{"formula": "MnCoNi2", "sg": "Pmmm, No. 47", "xc": "MEAM (force field)", "volume [Å³/atom]": 11.3}